Simulation summary

At the r²SCAN level, the (001) surface plane of Cd3O2Cl2 (space group P21/c, No. 14) (11.9 Å film) shows a mean nearest-neighbour distance of 2.271 Å, a height difference between the highest and lowest nuclei in the film of 11.68 Å and a shortest interatomic distance d_min of 2.045 Å.

At the PBEsol level, Ga incorporated on the Al sublattice (GaAl) (site 8 of 15) in Al13Co4 (space group Pnnm, No. 58) (1 in 78) shows a substitution energy of 0.3 eV.